Calculated properties

Task: estimate the DFT (r2SCAN) result for triclinic Ra9Pr4W11O48 [P1].
Answer: shear modulus G 27 GPa and modulus of elasticity in tension 72 GPa

Task: estimate the DFT (r2SCAN) result for GdIrSn [P-62m].
Answer: shear modulus G 40.7 GPa and modulus of elasticity in tension 110 GPa

Q: What does DFT (r2SCAN) give for triclinic CsTaB2O6 [P-1]?
A: The shear modulus G is 23 GPa and the modulus of elasticity in tension is 56 GPa.

Task: estimate the r2SCAN+rVV10 result for SrAu2O4 [I41/a].
Answer: shear modulus G 46 GPa and modulus of elasticity in tension 121 GPa

Q: What does DFT (r2SCAN) give for hexagonal CaAuGe [P-6m2]?
A: The shear modulus G is 39 GPa and the modulus of elasticity in tension is 98 GPa.

Task: estimate the DFT (r2SCAN) result for MgPdGa2 [Cmcm].
Answer: shear modulus G 28 GPa and modulus of elasticity in tension 76 GPa

Q: What does r2SCAN+rVV10 give for α-K2ZnBr4?
A: The shear modulus G is 5 GPa and the modulus of elasticity in tension is 13 GPa.

Q: What does DFT (r2SCAN) give for LaNiSn2 [Cmcm]?
A: The shear modulus G is 39 GPa and the modulus of elasticity in tension is 101 GPa.

Task: estimate the r2SCAN+U result for CrAsO4 [Cmmm].
Answer: shear modulus G 138 GPa and modulus of elasticity in tension 347 GPa

Q: What does DFT (r2SCAN) give for hexagonal ScAuSb [P63/mmc]?
A: The shear modulus G is 28 GPa and the modulus of elasticity in tension is 76 GPa.

Task: estimate the DFT-PBE result for β-Cr2N [P-31m].
Answer: shear modulus G 128 GPa and modulus of elasticity in tension 317 GPa
Experimentally, it has a Young's modulus of 313.8 GPa (hexagonal).

Q: What does DFT (r2SCAN) give for tetragonal CaIr4Be2Zn2 [I4/mmm]?
A: The shear modulus G is 62.5 GPa and the modulus of elasticity in tension is 165 GPa.